Task: estimate the HSE06 hybrid DFT result for a substitutional Ir impurity at the Al site (IrAl) in α-aluminium oxide [No. 167] (charge -3, spin 1/2, about C1 symmetry, nucleus: O with 4 Al at 1.79 to 2.08 Å, 2.84 Å from the atom with the most spin) (remark: this charge is never the stable one).
Answer: atomic p spin population ρ_p (PAW sphere) 0.007 electrons

Q: What does DFT (PBEsol) give for the band of the antisymmetric Si-N stretch of NH bonded to two Si (one mode per cell) at the reacting site before the step Mo(CO)6 → Mo(CO)5* + CO on (0001) face of beta-Si3N4 carrying 6.0 NH2 sites and 6.0 NH sites per nm² (computational cell 1.5 nm² in area) (remark: such values missed their lab check in r2SCAN+rVV10; less sure, as it couples to atoms that were held)?
A: The harm. freq. is 931 1/cm.

Q: What does harmonic transition-state theory on r²SCAN+rVV10//rev-vdW-DF2 give for the reaction H2* → 2 H* on Al-terminated Al3Ta(110) precovered with 10.0 C per nm² (1.4 nm² cell) (remark: the same calculation in rev-vdW-DF2 missed its lab check on clean surfaces' barriers; the surface itself rearranges; counts from the reactant's rearranged layer; may include a further rebuilding of the surface; a lower path may have been missed)?
A: The log10 of the reactive sticking probability at 300 °C, assuming no blocking by the layer is -4.2.

Task: estimate the r²SCAN+rVV10 result for a Br atom (bonded to Ti; one of 4 alike) of intact adsorbed TiBr4 on Si(100)-(2×1):H,OH with one of each on every dimer and all OH along the same edge of the row (surface concentration Γ = 0.85 nm⁻²) (remark: the surface is metastable, as it has a lower form).
Answer: internuclear distance of the bromine-titanium bond 2.38 angstrom and height relative to the topmost heavy atom of the surface before adsorption 2.7 angstrom

Task: estimate the r²SCAN on r²SCAN+rVV10 geometries result for an N atom (bonded to 2 C and Ti, and to W of the surface; one of 3 alike) of intact adsorbed Ti(NMe2)4 on clean W(110) surface (surface concentration Γ = 0.88 nm⁻²) (remark: at best metastable, as a reacted form is lower).
Answer: Bader charge on N in the ground state -1.27 e, atoms-in-molecules (AIM) charge on N with the core vacancy present and its charge counted -1.22 e, increase in the adsorbate's Bader electron population with the core hole (an overestimate of the charge transfer) 0.63 and highest minus lowest initial-state N 1s core-level shift (CLS) among like atoms 0.19 eV

Q: What does r²SCAN+rVV10 give for the etch step (*CH2)SiF3 + HF(g) + H2O(g) → *CH3 + H2O(g) + SiF4(g) (HF breaking the last Si-C back bond, with H2O as the proton's relay) on α-cristobalite SiO2(101) with 4.9 single silanols per nm² (1.63 nm² cell) (remark: this method missed its lab check on barriers)?
A: The reaction barrier measured from the adsorbed initial state is 1.69 eV, the E(TS) − E(separated reactants) is 0.25 eV and the reverse barrier height measured from the adsorbed product state is 2.05 eV.

Task: estimate the rev-vdW-DF2 result for the reaction MoH2(EtCp)2* → MoH(EtCp)2* + H* on Mo(110) precovered with 9.1 CO per nm² (slab area 1.75 × 10⁻¹⁴ cm² per cell).
Answer: Mo-H bond length in the transition state (breaking bond) 2.70 angstrom, imaginary frequency of the transition state (magnitude, rigid slab) 292 1/cm, net atomic Bader charges summed over the adsorbate in the transition state -0.52 e and change in forward activation energy on including zero-point energy -0.05 eV

Q: What does r²SCAN on HSE06 geometries give for Ca on Hf's site next to Nb on Hf's site in monoclinic HfO2 [P21/c] (charge -2, spin 1/2, about C1 symmetry, nucleus: Ca with 7 O at 2.21 to 2.41 Å, part of the defect, 3.26 Å from the atom with the most spin)?
A: The C_Q(⁴³Ca) is -1.54 MHz and the Voronoi spin population of the atom is 0.000 electrons.

Task: estimate the DFT (PBEsol) result for amorphous Ni54Al36C10 (a-Ni54Al36C10) (melt-quench model) (remark: some light atoms bonded to each other; not fully relaxed; a learned potential made the glass).
Answer: minimum C–C interatomic distance 1.38 angstrom, shortest C–Al distance 2.03 angstrom, shortest C–Ni distance 1.81 angstrom, minimum Al–Al interatomic distance 2.51 angstrom, shortest Al–Ni distance 2.26 angstrom and minimum Ni–Ni interatomic distance 2.26 angstrom

Task: estimate the optB88-vdW on rev-vdW-DF2 geometries result for an ordered monolayer of the amine C6H7N (R-NH2 → RNH2*, R = phenyl) on clean Ta-terminated θ-TaN(0001) (molecular coverage 4.48 nm⁻², 2 per periodic cell) (remark: not checked against measurements; the uncoated surface has a lower, rebuilt form; a ring has leant over, and binds through its carbons).
Answer: ΔE_rxn per molecule (vs uncoated surface + gas, negative if favourable) -2.14 eV

Q: What does r²SCAN molecular dynamics give for the Se PKA in tungsten(IV) selenide (WSe2) (2H phase, CN = 3 (W), 150-atom supercell, T = 0 K, r2SCAN+rVV10 lattice parameters, v₀ ∥ [-0.11 -0.89 1 -0.55], 104° from a bond axis, miss distance 1.2 Å to the Se atom 4.9 Å ahead) (remark: may be off, as a trajectory didn't conserve energy well)?
A: The peak kinetic energy of the most energetic secondary recoil for a primary recoil of 11.9 eV is 0.4 eV.

Task: estimate the HSE06 on r²SCAN geometries result for an O atom (bonded to 1 In and 3 Zn; 3.13 Å from the defect) at an O vacancy (charge 0; the missing O was bonded to 3 In and 1 Zn; nearest metals Zn at 1.9 Å, In at 1.9 Å, In at 2.1 Å, In at 2.3 Å and Ga at 3.3 Å) in amorphous oxide with a metal composition of In:Ga:Zn = 2:1:3 (remark: such values missed their lab check; a learned potential made the glass).
Answer: ¹⁷O QCC (C_Q) -2.07 MHz

Task: estimate the r²SCAN ΔSCF on HSE06 geometries result for a Si atom (bonded to 4 C at 1.86 to 1.89 Å; 2.5 Å from the defect's centre; 1.4 Å into the 4H-SiC from the interface at the C face (000-1) of 4H-SiC) at a C dangling bond (backed by three Si) with added NH2 (charge 0; 0.6 Å into the amorphous SiO2 from the interface at the C face (000-1) of 4H-SiC) in a stack of SiO2 on the polar planes of SiC (4H polytype) (remark: atoms' shifts narrowly missed their lab check; one small model of the interface; the frozen core made Si's shifts 12% too large in test molecules).
Answer: ΔE_B(Si 2p) relative to the same atom in the defect-free system -0.09 eV

Task: estimate the ωB97M-V/SMD//B3LYP-D4 with no outer waters result for [La(HO2)2(OH)(H2O)3] in water (roughly dodecahedral, singlet, ligand bound by 2 O and 2 OH, protonated at coordinated O ×2; ligand, in any protonation state: peroxide).
Answer: lowest Wiberg bond index from lanthanum to the ligand's O 0.44, WBI_max(La–O_ligand) 0.45, Wiberg bond order from La to the ligand's OH 0.21, La-OH bond order (Wiberg) 0.40, min. La–O(aqua) Wiberg bond order (WBO) 0.11 and max. WBI(La–OH2) 0.25

Task: estimate the r²SCAN+rVV10 result for the reaction C3H8(g) → CH(CH3)2* + H* (dissociative adsorption; CH(CH3)2 goes to the Al atom and H to the N atom) at two top atoms that face each other across a trough (bare Al and bare N) on clean AlN(10-10) (1.23 nm² cell) (remark: its k-points omit Γ, so the gap may be too wide).
Answer: highest occupied level of the slab relative to the vacuum level before the reaction -5.84 eV and slab LUMO energy relative to vacuum before the reaction step -2.42 eV

Task: estimate the r²SCAN+rVV10 on rescaled rev-vdW-DF2 geometries result for an adsorbed Cl atom on NiAl(100) with Al termination (Cl coverage 1.5 atoms/nm², lowest-energy site) (remark: the same calculation in rev-vdW-DF2 missed its lab check on pure metals; the clean slab may be magnetic).
Answer: adsorption energy of Cl referenced to gaseous HCl minus ½ H2, negative if exothermic -2.16 eV

Task: estimate the DD-PBE0 on HSE06 geometries result for a substitutional B impurity at the Mg site next to a substitutional Ti impurity at the Mg site (BMg–TiMg) in magnesia (MgO) (charge -1, spin 1, about Cs symmetry, nucleus: O with 5 Mg at 1.96 to 2.07 Å, 3.68 Å from the atom with the most spin, mean of 2 alike).
Answer: isotropic hyperfine parameter a for ¹⁷O -8.56 MHz, anisotropic ¹⁷O hyperfine coupling constant b (A∥ = a + 2b) -1.68 MHz, oxygen-17 quadrupole coupling constant (QCC) 1.45 MHz and Voronoi spin population of the atom 0.020 electrons

Q: What does r2SCAN meta-GGA give for an In atom (bonded to 5 O; 2.63 Å from the defect) at interstitial H (charge -1; as a hydroxyl; nearest metals Zn at 2.3 Å, In at 2.6 Å, In at 2.6 Å, Zn at 2.9 Å and In at 3.0 Å) in amorphous oxide with a metal composition of In:Ga:Zn = 4:1:1 (remark: such values missed their lab check, which had only other elements; a learned potential made the glass; it may ionize in a larger cell; metals trap two of the electrons, and in HSE06 such forms are almost never as stable as charge +1)?
A: The indium-115 quadrupolar coupling C_Q is 344 MHz and the EFG asymmetry parameter η is 0.81.

Q: What does r²SCAN + Landauer transport give for the fcc Ir Σ3(112)[1-10] symmetric tilt GB with Ru solute (replacing Ir, 1.38 solute atoms per nm²) (remark: this method missed its lab check on pure metals' clean boundaries; the solute hardly binds there; the solute's site lies off the boundary plane; may not be converged)?
A: The impurity-induced excess boundary resistance (resistance × area) is 0.014 fΩ m², the specific resistance is 0.588 fΩ m², the mean electron reflection probability is 54.0 % and the G/A (Landauer) is 0.9177 ×10¹⁵ S/m².

Q: What does PBEsol + transition-state theory with r²SCAN vibrations give for the Si monovacancy on C11b MoSi2(112) with Si termination (most stable rearrangement of the surface atoms found with 1×1 periodicity) (remark: the same calculation in r2SCAN missed its lab check on pure metals' adatoms; may depend on the cell's size; this form of the face wouldn't be stable in equilibrium)?
A: The log10 of the defect diffusivity along [11-1] in cm²/s at 300 °C is -11.0.

Q: What does transition-state theory with Eckart tunneling on ωB97M-V//ωB97X-D3(BJ) give for the gas-phase proton-transfer reaction SiClI(CH3)2 + HI → SiClI2CH3 + CH4 (remark: this method missed its lab check on rates)?
A: The log10 of the per-collision reaction probability at 100 °C in the high-pressure limit is -30.6, the log10 of the per-collision reaction probability at 200 °C in the high-pressure limit is -25.1, the log10 of the per-collision reaction probability at 300 °C in the high-pressure limit is -21.5 and the log10 of the per-collision reaction probability at 400 °C in the high-pressure limit is -18.9.

Task: estimate the PBEsol on r²SCAN geometries result for vacancy-assisted Zn migration in titanium silicocarbide (Ti3SiC2) [No. 194] (substitutional on the Si site, paired with V_Si) (remark: not checked against measurements; activation energies built on it missed their lab check).
Answer: activation energy for migration within the (001) plane 0.86 eV and highest transition-state energy among the impurity hops, referenced to the ground-state impurity–vacancy complex 0.80 eV

Task: estimate the r2SCAN meta-GGA result for a substitutional Be impurity at the In site next to a substitutional Mg impurity at the In site (BeIn–MgIn) in indium(III) phosphide (InP) (charge 0, Cs symmetry, local vibrational mode: the 3rd highest of 11 found about its light atoms) (remark: the defect has a further local mode, which wasn't calculated; further local modes may be missing).
Answer: proportion of the vibrational mode's kinetic energy localised on the magnesium of the defect 0.51, squared amplitude of the normalised mass-weighted eigenvector on a P atom 2.47 Å from the defect Mg, larger of 2 such values 0.23, mode KE fraction on one P at 2.47 Å from defect Mg (lower of 2 values) 0.22 and tilt of the defect Mg atom's oscillation direction away from ⟨110⟩ 1 degrees

Task: estimate the DFT (PBEsol) result for diffusion of the pair of substitutional Sb and a vacancy on Si sites along the Σ11 (113)[1-10] symmetric tilt grain boundary in fluorite NiSi2 (remark: not checked against measurements; may depend on the cell's width).
Answer: point-defect segregation energy from bulk NiSi2 (negative if exothermic) -1.61 eV

Q: What does PBE0-D3(BJ)//ωB97X-D3(BJ) give for the gas-phase dissociative electron attachment e⁻ + Fe(CO)4(NMe3) → Fe(CO)3(NMe3)⁻ + CO (remark: not checked against measurements; the double hybrid and the other functionals disagree)?
A: The 0 K thermochemical limit for the reaction is 0.36 eV.

Q: What does HSE06 hybrid DFT give for Zn on Hf's site near the interface of amorphous HfO2 on amorphous InGaZn4O7 (1.1 Å into the amorphous HfO2 from interface 2, at a site bonded to 6 O) (remark: one site in one model; involves a charge at which the stack's own anions bond to each other; not converged with the cell's size; this method missed its lab check)?
A: The (0/-2) charge transition level above the a-InGaZn4O7 VBM is 1.36 eV, the E_c − E(0/-2), amorphous InGaZn4O7 is 1.11 eV, the (0/-2) charge transition level above the a-HfO2 VBM is 1.35 eV and the E_c − E(0/-2), amorphous HfO2 is 4.20 eV.

Q: What does rev-vdW-DF2 give for the reaction Si2Cl6* → 2 SiCl3* on Co/Si-terminated CoSi(100) precovered with 3.4 CO per nm² (slab area 1.17 × 10⁻¹⁴ cm² per cell) (remark: this method missed its lab check on clean surfaces' barriers; any barrier to entering the layer is left out; only an estimate, as no saddle converged)?
A: The transition-state level on the energy profile, with the gas-phase reactant as zero is -0.27 eV.

Q: What does harmonic transition-state theory on RPBE//rev-vdW-DF2 give for H abstraction from cod, Cu(hfac)(cod)* → Cu(cyclo[CH2CH2CHCHCH2CHCHCH])(hfac)* + H*, on CH3CH(CH2)CH3-covered (1.6 nm⁻²) θ-CuAl2(001) terminated by Al (1.83 nm² cell, cod: 1,5-cyclooctadiene, hfac: hexafluoroacetylacetonate) (remark: the layer has a lower arrangement that the search missed; may be too fast, as any rise to the separated fragments isn't counted)?
A: The log10 of the reactive sticking probability at 300 °C, assuming no blocking by the layer is -13.7.

Task: estimate the r²SCAN ΔSCF on HSE06 geometries result for an O atom (bonded to 2 Si at 1.63 to 1.66 Å with an angle of 133°; 3.6 Å from the defect's centre; 0.8 Å into the amorphous SiO2 from the Si/SiO2 interface at the channel's upper face) at a Si dangling bond (backed by three Si) (charge 0; spin moment 1 μB; 0.5 Å into the Si from the Si/SiO2 interface at the channel's upper face) in a stack of Al2O3/SiO2/Si(001) (remark: atoms' shifts narrowly missed their lab check; one small model of the interface; the mean of any spin-split line).
Answer: O 1s binding energy shift with respect to the average peak position within the amorphous SiO2 on top of the channel without the defect -1.09 eV

Q: What does r2SCAN meta-GGA give for an O atom (bonded to 4 In; 3.91 Å from the defect) at an O vacancy holding one H (charge +1; as H on metal; the missing O was bonded to 3 In and 1 Ga; nearest metals In at 2.1 Å, Ga at 2.2 Å, In at 2.2 Å, In at 2.5 Å and In at 3.4 Å) in a-In-Ga-O (cation ratio In:Ga = 3:1) (remark: such values missed their lab check; a learned potential made the glass)?
A: The ¹⁷O QCC (C_Q) is -1.35 MHz and the EFG asymmetry parameter η is 0.39.

Task: estimate the HSE06-D3(BJ)//r²SCAN+rVV10 result for the etch step (*C)2(*CH)CH + HCl(g) → (*C)2(*CH)CCl + H2(g) (HCl replacing H) on diamond(100)-(2×1) with each dimer atom capped by one H (simulation box with 1.01 nm² in-plane area) (remark: its k-points omit Γ, so the gap may be too wide).
Answer: theoretical band gap of the thin slab before the reaction step, including surface states 4.62 eV, highest occupied level of the slab relative to the vacuum level before reaction -5.11 eV, lowest unoccupied level of the slab relative to the vacuum level before reaction -0.49 eV, theoretical band gap of the thin slab at the transition state, including surface states 1.58 eV, theoretical HOMO–LUMO gap of the thin slab after the step (including surface states, any gaseous product removed) 4.62 eV and highest occupied energy level of the slab relative to vacuum after the reaction step and removal of any gaseous product -5.54 eV

Q: What does one-shot HSE06 on r²SCAN+rVV10 orbitals and geometries give for a slab model of the orthorhombic Pca21 ZrO2 (111) surface (free-standing, 6 cation layers) (P ∥ c, 1 × (OH⁻ at +P, H⁺ at −P), 2 Al_Zr + 1 V_O per 46 Å² cell, dopants in the +P surface cation layer) (remark: not checked against measurements; includes a lasting rearrangement of the host; sensitive to the arrangement of H; the k-mesh can miss a band edge)?
A: The ionisation energy E_I on the P+ side is 7.99 eV, the ionization potential of the negatively polarized surface is 6.78 eV, the electron affinity χ of the positively poled surface is 2.75 eV, the electron affinity (negative polarization face) is 1.54 eV and the theoretical E_gap (counting any surface states) is 5.24 eV.